DFT results

With BEEF-vdW on rev-vdW-DF2 geometries, we obtain for an ordered monolayer of the alkyne C10H18 (R-C≡CH → RCC* + ½ H2, R = octyl) on bare Pt(111) (5 molecules per nm², 1 per cell) (remark: not checked against measurements) a monolayer formation energy per molecule from the uncoated substrate and the vapor (negative values favorable) of -1.02 eV and a substrate work function before coating of 5.92 eV.
Calculations on an ordered monolayer of the phosphonic acid C11H26NO3P (R-PO(OH)2 → RPO3H* + H*, R = 11-aminoundecyl, H* on a surface anion) on pristine GaN(10-10) (1-molecule cell, 3.04 molecules/nm²) with optB88-vdW on rev-vdW-DF2 geometries (remark: not checked against measurements; protons moved, so the layer isn't quite the equation's product) yield a monolayer formation energy per molecule from the uncoated substrate and the vapor (negative values favorable) of -6.58 eV.
With optB88-vdW on rev-vdW-DF2 geometries, we obtain for an ordered monolayer of the carboxylic acid C12H24O2 (R-COOH → RCOO* + ½ H2, R = undecyl) on bare (111)-oriented silver surface (1-molecule cell, 4.63 molecules/nm²) (remark: not checked against measurements) a monolayer formation energy per molecule from the uncoated substrate and the vapor (negative values favorable) of -1.56 eV.
With BEEF-vdW on rev-vdW-DF2 geometries, we obtain for an ordered monolayer of C6H6O (R-OH → RO* + ½ H2, R = phenyl) on pristine TiN(100) (2-molecule cell, 3.2 molecules/nm²) (remark: not checked against measurements; a ring has leant over, and binds through its carbons) a monolayer formation energy per molecule from the uncoated substrate and the vapor (negative values favorable) of -1.43 eV.
Calculations on an ordered monolayer of the alkyne C6H10 (R-C≡CH → RCC* + ½ H2, R = butyl) on bare Ir(111) (3.93 molecules per nm², 1 per cell) with optB88-vdW on rev-vdW-DF2 geometries (remark: not checked against measurements; a thicker slab probably binds a little more strongly) yield a monolayer formation energy per molecule from the uncoated substrate and the vapor (negative values favorable) of -1.86 eV.
Calculations on an ordered monolayer of the carboxylic acid C8H8O2 (R-COOH → RCOO* + H*, R = benzyl, H* on a surface anion) on clean wz-ZnO(10-10) surface (1-molecule cell, 2.98 molecules/nm²) with BEEF-vdW on rev-vdW-DF2 geometries (remark: not checked against measurements) yield a monolayer formation energy per molecule from the uncoated substrate and the vapor (negative values favorable) of -2.46 eV.
With optB88-vdW on rev-vdW-DF2 geometries, we obtain for an ordered monolayer of the phosphonic acid C18H39O3P (R-PO(OH)2 → RPO3* + H2, R = octadecyl) on bare (110)-oriented tantalum surface (2-molecule cell, 5.21 molecules/nm²) (remark: not checked against measurements) a monolayer formation energy per molecule from the uncoated substrate and the vapor (negative values favorable) of -5.76 eV.
Calculations on an ordered monolayer of the amine C10H6F17N (R-NH2 → RNH2*, R = 1H,1H,2H,2H-perfluorodecyl) on bare GeO2(110) in the rutile structure (2-molecule cell, 2.24 molecules/nm²) with optB88-vdW on rev-vdW-DF2 geometries (remark: not checked against measurements; sensitive to the slab's thickness) yield a monolayer formation energy per molecule from the uncoated substrate and the vapor (negative values favorable) of -3.01 eV.